DFT results

r2SCAN+SOC predicts that a neutral Fr vacancy in Fr2HgF6 (Fm-3m) (36-atom cell, from the pure elements) has a formation energy of 6.4 eV.
DFT-PBEsol gives Se_Mg^{0} (site 1 of 3) in Mg3S2Se (Cc, #9) (48-atom supercell, referenced to the pure elements) a formation energy of 4.3 eV.
DFT-PBEsol gives SrZnSn2 (010) (P21/m, #11) (9.0-Å-thick slab) a work function of 3.8 eV.
DFT-PBEsol predicts that Hf2MoSi2 (100) (P4/mbm, #127) (6.6-Å-thick slab) has a surface energy of 2.8 J/m2.
DFT-PBEsol predicts that Y4P3Se (I4/mmm, #139) has a density of states within about 0.4 eV of the Fermi level of 0.224 states/eV per atom.
SevenNet-l3i5 (machine-learned potential) gives V_Mg^{0} (next to 4 Mg and 12 Zn) in Mg3AgZn8 (P3m1, #156) (36-atom supercell, referenced to the pure elements) a formation energy of 0.9 eV.
DFT-HSE06 gives rubidium pentafluoroantimonate (001) (Cmcm, #63) (16.9-Å-thick slab) a theoretical band gap of 5.3 eV.
DFT (LDA) gives manganese tetraboride (Pnnm, #58) a magnetic moment of 0.1 μB/atom.
r2SCAN+rVV10 predicts that P_Zn in monoclinic zinc tungstate (1/8 substitution) has a substitution energy of 3.0 eV.
SG4 predicts that In_i^{0} in In5GaAl2As8 (Pm, #6) (32-atom supercell, referenced to the pure elements) (remark: doubtful) has a formation energy of 1.8 eV.
MACE-MPA-0 (machine-learned potential) gives Ba4MgCuGe4O14 (P-4, #81) a formation energy of -2.3 eV/atom.
DFT-r2SCAN gives O_i^{0} in murdochite-type Mg6MnO8 (supercell of 30 atoms) a net spin moment of the cell of 6 μB and a largest spin moment on one atom of 2.622 μB.